Pt5Zn2Al (Pbam), (100) surface, 5.4 Å film / DFT-PBEsol / vacuum work function: 4.91 eV